Simulation summary

cerium-doped tetragonal-phase ZrO2 (P42/nmc), doping level 6.25% of cation sites, εxx = εyy = +2% referred to the polar phase's (001) plane, this phase's own lowest-energy orientation, one SQS realization, Zr30Ce2O64 by r2SCAN+rVV10 (remark: the tetragonal cell is distorted, and is tetragonal only on average) => mean Bader charge of Ce 2.41 e, mean Bader charge of Zr 2.68 e, mean Bader charge of O -1.33 e
polar orthorhombic (Pca21) HfO2 with Ce on 6.25% of the cation sites, (111) film at +2% biaxial strain, one quasi-random Hf30Ce2O64 cell by r2SCAN+rVV10 => mean Bader charge of Ce 2.42 e, mean Bader charge of Hf 2.73 e, mean Bader charge of O -1.36 e